crystal & system & functional & remark & harmonic wavenumber [cm^-1] & harmonic frequency of the deuterated isotopologue (D replacing H) [cm^-1] \\
\hline
amorphous SiO2 with 4.1 OH/nm² & band of the Si-O stretch of O bonded to Mo and Si (mixed with the symmetric Mo-O stretch of O bonded to Mo and Si; the higher in wavenumber of 2 such; one mode per cell) at the reacting site before the step O-H* + (O)2MoCl3* → (O)3MoCl2* + HCl (earlier: MoCl5 binds at O-H and loses Cl as HCl, then the grafted group loses Cl as HCl to another O-H), in-plane cell area of 1.5 nm² & r2SCAN+rVV10 & such values missed their lab check in r2SCAN+rVV10; one small patch, and a learned potential made the glass; noisy force constants & 964 & 964 \\